Calculated properties

compound & symmetry & functional & result \\
\hline
Ba4Hf3Te10 & I4/mmm & GGA-PBEsol & average volume per atom 35.2 Å³/atom \\
lutetium oxyfluoride & R-3m, #166 & HSE & calculated band gap 6.87 eV \\